DFT results

With r²SCAN+rVV10, we obtain for CaC12 in P6/mmm an average Bader charge of Ca of 1.32 e and an average Bader charge of C of -0.11 e.